First-principles data

At the DFT-PBEsol level, interstitial B at the coincidence interface of B20 CoSi(001) with Ta-terminated WC-type TaN(0001) (areal solute density 1/1.54 nm⁻², commensurate 8:21 surface cells, θ = 0°, ε(TaN) = -0.5%, -1.5%) (remark: not checked against measurements; an idealized interface, with no sites tried inside the TaN; the interface was relaxed in a higher electronic state) shows an E$_{seg}$ at the most stable site, relative to a bulk CoSi interstitial site (negative = bound) of -2.70 eV.